Calculated properties

When Cd4SeTe3 (Cm) (-1.2% biaxial strain in the (100) plane) is calculated with DFT-r2SCAN, the hole mass (harmonic mean over directions) is 0.240 m_e, the energy relative to the unstrained cell is 2.563 meV/atom and the mean in-plane stress, positive in tension is -0.910 GPa.